| Crystal | Case | Theory | Remark | Result |
|---|---|---|---|---|
| amorphous oxide of In and Ga in the atomic ratio 2:1 | O atom (neighbours Ga at 1.87 Å (which has 4 O), Ga at 1.95 Å (4 O), Ga at 1.97 Å (5 O), In at 2.44 Å (6 O)), defect-free quenched configuration #7, spectral broadening 1 eV, measured ZnO peak used as the energy calibration standard | r2SCAN with a full core hole | such values missed their lab check; a learned potential made the glass | O K-edge absorption onset at a cross section of 0.25 Mb 532.92 eV; intensity-weighted mean energy of the O K-edge absorption (528–548 eV) 538.75 eV; O K-edge XAS peak position (1st of 2 peaks) 535.3 eV; photon energy of O K-edge absorption peak 2 of 2 538.8 eV |
| non-crystalline InGaZnO$_{4}$ formed by cooling at 270 kelvin per picosecond | O atom (neighbours Ga at 1.89 Å (which has 4 O), Ga at 1.91 Å (4 O), Ga at 1.98 Å (4 O); 1.68 Å from the defect) at an O vacancy (charge +2; the missing O was bonded to 1 In and 2 Ga; nearest metals Ga at 1.6 Å, Ga at 2.1 Å, In at 2.3 Å, In at 3.3 Å and Zn at 3.6 Å), 1 eV line broadening, absolute energy scale set by the measured peak of ZnO | LAK with a full core hole on r2SCAN geometries | such values missed their lab check; a learned potential made the glass; includes a lasting rearrangement of the glass | O K-edge absorption onset at a cross section of 0.25 Mb 532.32 eV; intensity-weighted mean energy of the O K-edge absorption (528–548 eV) 538.30 eV; O K-edge XAS peak position (1st of 2 peaks) 535.1 eV; photon energy of O K-edge absorption peak 2 of 2 542.6 eV |
| amorphous oxide of In and Zn in the atomic ratio 1:2 | O atom (neighbours Zn at 1.96 Å (which has 4 O), Zn at 2.00 Å (4 O), Zn at 2.12 Å (5 O), In at 2.23 Å (6 O)), defect-free quenched configuration #4, spectral broadening 1 eV, measured ZnO peak used as the energy calibration standard | r2SCAN with a full core hole | such values missed their lab check; a learned potential made the glass | O K-edge absorption onset at a cross section of 0.25 Mb 532.04 eV; intensity-weighted mean energy of the O K-edge absorption (528–548 eV) 538.24 eV; O K-edge XAS peak position (1st of 2 peaks) 533.9 eV; photon energy of O K-edge absorption peak 2 of 2 537.9 eV |
| amorphous oxide of In and Zn in the atomic ratio 1:1 | O atom (neighbours Zn at 1.93 Å (which has 4 O), Zn at 2.05 Å (5 O), Zn at 2.05 Å (6 O), In at 2.12 Å (6 O)), defect-free quenched configuration #6, spectral broadening 1 eV, measured ZnO peak used as the energy calibration standard | r2SCAN with a full core hole | such values missed their lab check; a learned potential made the glass | O K-edge absorption onset at a cross section of 0.25 Mb 532.01 eV; intensity-weighted mean energy of the O K-edge absorption (528–548 eV) 538.60 eV; O K-edge XAS peak position (1st of 2 peaks) 534.9 eV; photon energy of O K-edge absorption peak 2 of 2 538.2 eV |
| amorphous In-Ga oxide (In:Ga = 1:2) | O atom (neighbours Ga at 1.88 Å (which has 5 O), Ga at 1.90 Å (4 O), Ga at 1.92 Å (4 O)), defect-free, quenched sample 4, 1 eV broadening, energy scale calibrated to ZnO's measured peak | r2SCAN with a full core hole | such values missed their lab check; a learned potential made the glass | O K-edge absorption onset at a cross section of 0.25 Mb 532.64 eV; intensity-weighted mean energy of the O K-edge absorption (528–548 eV) 538.54 eV; O K-edge XAS peak position (1st of 4 peaks) 535.0 eV; photon energy of O K-edge absorption peak 2 of 4 537.2 eV; O K-edge XANES peak position (peak 3 of 4) 539.8 eV; O K-edge XANES peak energy (peak 4 of 4) 544.5 eV |
| amorphous Ga-Zn oxide (Ga:Zn = 1:5) | O atom (neighbours Zn at 1.91 Å (which has 4 O), Zn at 1.93 Å (4 O), Zn at 1.95 Å (4 O)), defect-free, quenched sample 7, 1 eV broadening, energy scale calibrated to ZnO's measured peak | r2SCAN with half a core hole | such values missed their lab check; a learned potential made the glass | O K-edge absorption onset at a cross section of 0.25 Mb 531.22 eV; intensity-weighted mean energy of the O K-edge absorption (528–548 eV) 538.50 eV; O K-edge XAS peak position (1st of 4 peaks) 534.5 eV; photon energy of O K-edge absorption peak 2 of 4 537.1 eV; O K-edge XANES peak position (peak 3 of 4) 539.4 eV; O K-edge XANES peak energy (peak 4 of 4) 545.0 eV |
| amorphous In-Ga oxide (In:Ga = 1:5) | O atom (neighbours Ga at 1.87 Å (which has 5 O), Ga at 1.88 Å (4 O), Ga at 1.96 Å (4 O); 2.87 Å from the defect) at an O vacancy (charge +2; the missing O was bonded to 2 In and 2 Ga; nearest metals Ga at 2.0 Å, In at 2.4 Å, In at 3.0 Å, Ga at 3.1 Å and In at 3.3 Å), 1 eV broadening, energy scale calibrated to ZnO's measured peak | r2SCAN with half a core hole | such values missed their lab check; a learned potential made the glass; includes a lasting rearrangement of the glass | O K-edge absorption onset at a cross section of 0.25 Mb 532.55 eV; intensity-weighted mean energy of the O K-edge absorption (528–548 eV) 539.28 eV; O K-edge XAS peak position (1st of 2 peaks) 534.4 eV; photon energy of O K-edge absorption peak 2 of 2 538.2 eV |
| a-InGaZnO (In:Ga:Zn = 2:1:2) | O atom (neighbours In at 2.06 Å (which has 6 O), In at 2.08 Å (4 O), In at 2.16 Å (5 O)), defect-free quenched configuration #7, spectral broadening 1 eV, measured ZnO peak used as the energy calibration standard | r2SCAN with a full core hole | such values missed their lab check; a learned potential made the glass | O K-edge absorption onset at a cross section of 0.25 Mb 531.28 eV; intensity-weighted mean energy of the O K-edge absorption (528–548 eV) 538.22 eV; O K-edge XAS peak position (1st of 2 peaks) 532.7 eV; photon energy of O K-edge absorption peak 2 of 2 536.0 eV |
| amorphous In-Ga-Zn oxide (In:Ga:Zn = 3:2:1) | O atom (neighbours Ga at 1.92 Å (which has 4 O), In at 2.27 Å (6 O), Zn at 2.28 Å (5 O), In at 2.33 Å (6 O), In at 2.51 Å (6 O)), defect-free, quenched sample 5, 1 eV broadening, energy scale calibrated to ZnO's measured peak | r2SCAN with half a core hole | such values missed their lab check; a learned potential made the glass | O K-edge absorption onset at a cross section of 0.25 Mb 531.60 eV; intensity-weighted mean energy of the O K-edge absorption (528–548 eV) 538.40 eV; O K-edge XAS peak position (1st of 4 peaks) 533.3 eV; photon energy of O K-edge absorption peak 2 of 4 535.5 eV; O K-edge XANES peak position (peak 3 of 4) 537.7 eV; O K-edge XANES peak energy (peak 4 of 4) 541.7 eV |
| amorphous oxide of Ga and Zn in the atomic ratio 2:1 | O atom (neighbours Ga at 1.82 Å (which has 4 O), Ga at 1.83 Å (4 O), Zn at 2.03 Å (4 O)), defect-free quenched configuration #3, spectral broadening 1 eV, measured ZnO peak used as the energy calibration standard | r2SCAN with half a core hole | such values missed their lab check; a learned potential made the glass | O K-edge absorption onset at a cross section of 0.25 Mb 532.62 eV; intensity-weighted mean energy of the O K-edge absorption (528–548 eV) 539.23 eV; O K-edge XAS peak position (1st of 3 peaks) 536.2 eV; photon energy of O K-edge absorption peak 2 of 3 539.6 eV; O K-edge XANES peak position (peak 3 of 3) 544.4 eV |
| amorphous oxide of Ga and Zn in the atomic ratio 1:1 | O atom (of a hydroxyl; neighbours Ga at 1.88 Å (which has 4 O), Zn at 1.94 Å (4 O); H at 0.981 Å; 0.98 Å from the defect) at interstitial H (charge +1; as a hydroxyl; nearest metals Zn at 2.3 Å, Zn at 2.3 Å, Ga at 2.4 Å, Zn at 2.5 Å and Ga at 3.0 Å), 1 eV line broadening, absolute energy scale set by the measured peak of ZnO | r2SCAN with half a core hole | such values missed their lab check; a learned potential made the glass | O K-edge absorption onset at a cross section of 0.25 Mb 534.11 eV; intensity-weighted mean energy of the O K-edge absorption (528–548 eV) 540.45 eV; O K-edge XAS peak position (1st of 2 peaks) 539.7 eV; photon energy of O K-edge absorption peak 2 of 2 546.4 eV |
| amorphous In-Zn oxide (In:Zn = 2:1) | O atom (neighbours Zn at 1.89 Å (which has 4 O), In at 2.16 Å (6 O), In at 2.21 Å (6 O)), defect-free, quenched sample 6, 1 eV broadening, energy scale calibrated to ZnO's measured peak | r2SCAN with half a core hole | such values missed their lab check; a learned potential made the glass | O K-edge absorption onset at a cross section of 0.25 Mb 530.76 eV; intensity-weighted mean energy of the O K-edge absorption (528–548 eV) 538.43 eV; O K-edge XAS peak position (1st of 3 peaks) 533.0 eV; photon energy of O K-edge absorption peak 2 of 3 536.8 eV; O K-edge XANES peak position (peak 3 of 3) 541.3 eV |
| a-InGaZnO (In:Ga:Zn = 3:1:1) | O atom (of a hydroxyl; neighbours In at 2.20 Å (which has 5 O), In at 2.22 Å (5 O), In at 2.40 Å (6 O); H at 1.003 Å; 1.0 Å from the defect) at interstitial H (charge +1; as a hydroxyl; nearest metals In at 2.6 Å, Ga at 2.7 Å, In at 2.7 Å, In at 2.8 Å and In at 2.8 Å), 1 eV line broadening, absolute energy scale set by the measured peak of ZnO | r2SCAN with a full core hole | such values missed their lab check; a learned potential made the glass | O K-edge absorption onset at a cross section of 0.25 Mb 532.64 eV; intensity-weighted mean energy of the O K-edge absorption (528–548 eV) 539.45 eV; O K-edge XAS peak position (1st of 4 peaks) 534.1 eV; photon energy of O K-edge absorption peak 2 of 4 536.3 eV; O K-edge XANES peak position (peak 3 of 4) 539.7 eV; O K-edge XANES peak energy (peak 4 of 4) 546.5 eV |
| a-InGaZnO (In:Ga:Zn = 1:1:4) | O atom (of those within 4 Å) whose 1s level changes most at an O vacancy (charge +2) | LAK with a full core hole on r2SCAN geometries | such values missed their lab check; a learned potential made the glass; some sites include a lasting rearrangement of the glass | site-averaged O K-edge XANES onset energy (24 sites, 0.25 Mb cross-section criterion, 1 eV broadening, energy scale aligned with the measured ZnO peak) 531.83 eV; min E$_{onset}$ of the O K edge (24 sites, σ$_{abs}$ = 0.25 Mb, broadening 1 eV, aligned to exp. ZnO peak) 531.12 eV; highest O K-edge XAS onset energy among 24 sites (at a cross section of 0.25 Mb, broadened by 1 eV, aligned to the experimental ZnO peak) 533.03 eV; O K-edge NEXAFS onset scatter (1σ, N = 24 sites) 0.51 eV; O K-edge absorption onset averaged over the 4 sites bonded to 1 Ga and 3 Zn (0.25 Mb threshold, 1 eV broadening, calibrated to the measured ZnO peak) 532.15 eV; O K-edge onset for O bonded to 1 In + 1 Ga + 1 Zn (σ = 0.25 Mb, 1 eV broadening, calibrated to expt. ZnO peak, avg. of 5 sites) 531.60 eV |
| amorphous In-Zn oxide (In:Zn = 1:5) | O atom (neighbours Zn at 1.97 Å (which has 4 O), Zn at 1.98 Å (5 O), Zn at 2.07 Å (4 O), In at 2.16 Å (5 O); 2.86 Å from the defect) at an O vacancy (charge +2; the missing O was bonded to 2 In and 2 Zn; nearest metals In at 1.8 Å, Zn at 2.2 Å, Zn at 2.5 Å, In at 2.9 Å and Zn at 3.2 Å), 1 eV broadening, energy scale calibrated to ZnO's measured peak | LAK with a full core hole on r2SCAN geometries | such values missed their lab check; a learned potential made the glass | O K-edge absorption onset at a cross section of 0.25 Mb 530.14 eV; intensity-weighted mean energy of the O K-edge absorption (528–548 eV) 538.67 eV; O K-edge XAS peak position (1st of 5 peaks) 530.3 eV; photon energy of O K-edge absorption peak 2 of 5 535.0 eV; O K-edge XANES peak position (peak 3 of 5) 538.3 eV; O K-edge XANES peak energy (peak 4 of 5) 542.4 eV |
| amorphous In-Ga-Zn oxide (In:Ga:Zn = 2:3:1) | mean spectrum of 8 random O atoms, defect-free, quenched sample 2, 1 eV broadening, energy scale calibrated to ZnO's measured peak | r2SCAN with a full core hole | such values missed their lab check; a learned potential made the glass | O K-edge absorption onset at a cross section of 0.25 Mb 532.06 eV; intensity-weighted mean energy of the O K-edge absorption (528–548 eV) 538.53 eV; O K-edge XAS peak position (1st of 2 peaks) 534.1 eV; photon energy of O K-edge absorption peak 2 of 2 537.6 eV |
| amorphous In-Ga-Zn oxide (In:Ga:Zn = 1:3:6) | O atom (neighbours Zn at 1.90 Å (which has 3 O), Zn at 1.97 Å (4 O), Zn at 2.02 Å (4 O), Zn at 2.05 Å (4 O); 2.74 Å from the defect) at an O vacancy (charge +2; the missing O was bonded to 1 Ga and 3 Zn; nearest metals Zn at 2.3 Å, Zn at 2.5 Å, Zn at 2.6 Å, Ga at 2.8 Å and Zn at 3.2 Å), 1 eV broadening, energy scale calibrated to ZnO's measured peak | r2SCAN with a full core hole | such values missed their lab check; a learned potential made the glass; includes a lasting rearrangement of the glass | O K-edge absorption onset at a cross section of 0.25 Mb 532.16 eV; intensity-weighted mean energy of the O K-edge absorption (528–548 eV) 538.34 eV; O K-edge XAS peak position (1st of 2 peaks) 534.1 eV; photon energy of O K-edge absorption peak 2 of 2 537.0 eV |
| amorphous Ga-Zn oxide (Ga:Zn = 5:1) | O atom (neighbours Ga at 1.82 Å (which has 4 O), Ga at 1.94 Å (5 O), Zn at 2.26 Å (6 O)), defect-free, quenched sample 5, 1 eV broadening, energy scale calibrated to ZnO's measured peak | LAK with a full core hole on r2SCAN geometries | such values missed their lab check; a learned potential made the glass | O K-edge absorption onset at a cross section of 0.25 Mb 531.45 eV; intensity-weighted mean energy of the O K-edge absorption (528–548 eV) 538.82 eV; O K-edge XAS peak position (1st of 3 peaks) 532.7 eV; photon energy of O K-edge absorption peak 2 of 3 538.8 eV; O K-edge XANES peak position (peak 3 of 3) 540.8 eV |
| a-InGaZnO (In:Ga:Zn = 2:1:3) | O atom (neighbours Zn at 1.93 Å (which has 5 O), Zn at 2.02 Å (4 O), Zn at 2.09 Å (5 O), In at 2.17 Å (6 O)), defect-free quenched configuration #4, spectral broadening 1 eV, measured ZnO peak used as the energy calibration standard | r2SCAN with a full core hole | such values missed their lab check; a learned potential made the glass | O K-edge absorption onset at a cross section of 0.25 Mb 532.11 eV; intensity-weighted mean energy of the O K-edge absorption (528–548 eV) 538.24 eV; O K-edge XAS peak position (1st of 2 peaks) 537.7 eV; photon energy of O K-edge absorption peak 2 of 2 543.4 eV |
| a-InGaZnO (In:Ga:Zn = 1:3:2) | O atom (of a hydroxyl; neighbours Ga at 1.92 Å (which has 5 O), In at 2.18 Å (5 O); H at 0.980 Å; 0.98 Å from the defect) at interstitial H (charge +1; as a hydroxyl; nearest metals Ga at 2.5 Å, In at 2.6 Å, Zn at 2.7 Å, Ga at 2.9 Å and Ga at 3.3 Å), 1 eV line broadening, absolute energy scale set by the measured peak of ZnO | r2SCAN with a full core hole | such values missed their lab check; a learned potential made the glass | O K-edge absorption onset at a cross section of 0.25 Mb 533.63 eV; intensity-weighted mean energy of the O K-edge absorption (528–548 eV) 539.40 eV; O K-edge XAS peak position (1st of 3 peaks) 536.4 eV; photon energy of O K-edge absorption peak 2 of 3 539.3 eV; O K-edge XANES peak position (peak 3 of 3) 543.1 eV |
| am-Ga$_{2}$O$_{3}$ | O atom (neighbours Ga at 1.81 Å (which has 4 O), Ga at 1.86 Å (5 O), Ga at 2.15 Å (5 O)), defect-free quenched configuration #6, spectral broadening 1 eV, measured ZnO peak used as the energy calibration standard | r2SCAN with half a core hole | such values missed their lab check; a learned potential made the glass | O K-edge absorption onset at a cross section of 0.25 Mb 532.55 eV; intensity-weighted mean energy of the O K-edge absorption (528–548 eV) 539.27 eV; O K-edge XAS peak position (1st of 4 peaks) 534.6 eV; photon energy of O K-edge absorption peak 2 of 4 538.1 eV; O K-edge XANES peak position (peak 3 of 4) 540.2 eV; O K-edge XANES peak energy (peak 4 of 4) 545.9 eV |
| a-InGaZnO (In:Ga:Zn = 4:1:1) | O atom (neighbours Ga at 1.87 Å (which has 4 O), Ga at 1.98 Å (4 O), Zn at 2.05 Å (3 O), In at 2.18 Å (5 O); 2.54 Å from the defect) at an O vacancy (charge 0; the missing O was bonded to 2 In, 1 Ga and 1 Zn; nearest metals Zn at 1.7 Å, Ga at 1.7 Å, In at 2.4 Å, In at 2.4 Å and Ga at 3.3 Å), 1 eV line broadening, absolute energy scale set by the measured peak of ZnO | r2SCAN with a full core hole | such values missed their lab check; a learned potential made the glass | O K-edge absorption onset at a cross section of 0.25 Mb 532.32 eV; intensity-weighted mean energy of the O K-edge absorption (528–548 eV) 538.72 eV; O K-edge XAS peak position (1st of 3 peaks) 535.9 eV; photon energy of O K-edge absorption peak 2 of 3 539.3 eV; O K-edge XANES peak position (peak 3 of 3) 544.1 eV |
| a-InGaZnO (In:Ga:Zn = 5:1:6) | O atom (neighbours In at 2.11 Å (which has 5 O), In at 2.16 Å (5 O), In at 2.19 Å (6 O), Zn at 2.19 Å (5 O)), defect-free quenched configuration #5, spectral broadening 1 eV, measured ZnO peak used as the energy calibration standard | r2SCAN with half a core hole | such values missed their lab check; a learned potential made the glass | O K-edge absorption onset at a cross section of 0.25 Mb 531.68 eV; intensity-weighted mean energy of the O K-edge absorption (528–548 eV) 538.32 eV; O K-edge XAS peak position (1st of 2 peaks) 533.8 eV; photon energy of O K-edge absorption peak 2 of 2 537.7 eV |
| a-InGaZnO (In:Ga:Zn = 4:2:3) | O atom (neighbours Ga at 1.92 Å (which has 4 O), In at 2.03 Å (4 O), In at 2.11 Å (5 O), Zn at 2.38 Å (5 O)), defect-free quenched configuration #6, spectral broadening 1 eV, measured ZnO peak used as the energy calibration standard | r2SCAN with half a core hole | such values missed their lab check; a learned potential made the glass | O K-edge absorption onset at a cross section of 0.25 Mb 531.66 eV; intensity-weighted mean energy of the O K-edge absorption (528–548 eV) 538.71 eV; O K-edge absorption peak energy (single peak) 538.1 eV |
| amorphous oxide of In and Ga in the atomic ratio 1:1 | random O atom, pristine structure | r2SCAN with half a core hole | such values missed their lab check; a learned potential made the glass | ⟨E$_{onset}$⟩ of the O K edge (mean of 7 sites coordinated to 3 In, σ$_{abs}$ = 0.25 Mb, broadening 1 eV, aligned to exp. ZnO peak) 531.28 eV; O K-edge absorption onset averaged over the 6 sites bonded to 3 In and 1 Ga (0.25 Mb threshold, 1 eV broadening, calibrated to the measured ZnO peak) 531.96 eV; ⟨E$_{onset}$⟩ of the O K edge (mean of 3 sites coordinated to 4 In, σ$_{abs}$ = 0.25 Mb, broadening 1 eV, aligned to exp. ZnO peak) 531.66 eV; O K-edge absorption onset averaged over the 17 sites bonded to 1 In and 2 Ga (0.25 Mb threshold, 1 eV broadening, calibrated to the measured ZnO peak) 532.34 eV; normalized first moment of the O K-edge absorption spectrum over 528–548 eV (1 eV broadening, calibrated to the measured ZnO peak, 64-site average) 538.84 eV; normalized first moment of the O K-edge XAS over 528–548 eV (1 eV broadening, energy axis aligned to the experimental ZnO peak, lowest of 64 sites) 537.95 eV |
| a-InGaZnO (In:Ga:Zn = 1:4:1) | O atom (neighbours Ga at 1.82 Å (which has 4 O), Ga at 1.88 Å (5 O), Zn at 2.06 Å (5 O)), defect-free quenched configuration #8, spectral broadening 1 eV, measured ZnO peak used as the energy calibration standard | LAK with a full core hole on r2SCAN geometries | such values missed their lab check; a learned potential made the glass | O K-edge absorption onset at a cross section of 0.25 Mb 532.21 eV; intensity-weighted mean energy of the O K-edge absorption (528–548 eV) 538.78 eV; O K-edge XAS peak position (1st of 2 peaks) 535.0 eV; photon energy of O K-edge absorption peak 2 of 2 538.1 eV |
| a-InGaZnO (In:Ga:Zn = 1:2:1) | O atom (neighbours Ga at 1.82 Å (which has 4 O), Ga at 1.84 Å (5 O), Ga at 2.08 Å (5 O)), defect-free quenched configuration #6, spectral broadening 1 eV, measured ZnO peak used as the energy calibration standard | LAK with a full core hole on r2SCAN geometries | such values missed their lab check; a learned potential made the glass | O K-edge absorption onset at a cross section of 0.25 Mb 532.61 eV; intensity-weighted mean energy of the O K-edge absorption (528–548 eV) 538.91 eV; O K-edge XAS peak position (1st of 2 peaks) 536.9 eV; photon energy of O K-edge absorption peak 2 of 2 545.6 eV |
| amorphous oxide of In and Ga in the atomic ratio 3:1 | O atom (neighbours In at 2.03 Å (which has 6 O), In at 2.09 Å (5 O), In at 2.16 Å (6 O)), defect-free quenched configuration #7, spectral broadening 1 eV, measured ZnO peak used as the energy calibration standard | r2SCAN with a full core hole | such values missed their lab check; a learned potential made the glass | O K-edge absorption onset at a cross section of 0.25 Mb 531.20 eV; intensity-weighted mean energy of the O K-edge absorption (528–548 eV) 538.06 eV; O K-edge XAS peak position (1st of 3 peaks) 533.1 eV; photon energy of O K-edge absorption peak 2 of 3 537.9 eV; O K-edge XANES peak position (peak 3 of 3) 542.4 eV |
| amorphous In2O3 | O atom (neighbours In at 2.05 Å (which has 6 O), In at 2.13 Å (6 O), In at 2.14 Å (6 O)), defect-free, quenched sample 6, 1 eV broadening, energy scale calibrated to ZnO's measured peak | LAK with a full core hole on r2SCAN geometries | such values missed their lab check; a learned potential made the glass | O K-edge absorption onset at a cross section of 0.25 Mb 531.38 eV; intensity-weighted mean energy of the O K-edge absorption (528–548 eV) 538.15 eV; O K-edge XAS peak position (1st of 3 peaks) 532.8 eV; photon energy of O K-edge absorption peak 2 of 3 537.0 eV; O K-edge XANES peak position (peak 3 of 3) 539.1 eV |
| amorphous oxide of In and Zn in the atomic ratio 5:1 | O atom (neighbours Zn at 2.00 Å (which has 4 O), In at 2.03 Å (5 O), In at 2.23 Å (6 O), In at 2.39 Å (6 O); 2.11 Å from the defect) at an O vacancy (charge +2; the missing O was bonded to 4 In; nearest metals In at 1.8 Å, In at 2.4 Å, In at 2.9 Å, In at 3.0 Å and Zn at 3.2 Å), 1 eV line broadening, absolute energy scale set by the measured peak of ZnO | LAK with a full core hole on r2SCAN geometries | such values missed their lab check; a learned potential made the glass | O K-edge absorption onset at a cross section of 0.25 Mb 531.38 eV; intensity-weighted mean energy of the O K-edge absorption (528–548 eV) 538.13 eV; O K-edge XAS peak position (1st of 2 peaks) 533.5 eV; photon energy of O K-edge absorption peak 2 of 2 537.4 eV |
| amorphous oxide of Ga and Zn in the atomic ratio 1:2 | O atom (neighbours Zn at 1.85 Å (which has 3 O), Zn at 1.94 Å (4 O), Zn at 1.99 Å (5 O), Zn at 2.48 Å (5 O)), defect-free quenched configuration #4, spectral broadening 1 eV, measured ZnO peak used as the energy calibration standard | r2SCAN with a full core hole | such values missed their lab check; a learned potential made the glass | O K-edge absorption onset at a cross section of 0.25 Mb 531.50 eV; intensity-weighted mean energy of the O K-edge absorption (528–548 eV) 538.63 eV; O K-edge XAS peak position (1st of 4 peaks) 533.4 eV; photon energy of O K-edge absorption peak 2 of 4 535.0 eV; O K-edge XANES peak position (peak 3 of 4) 539.5 eV; O K-edge XANES peak energy (peak 4 of 4) 542.1 eV |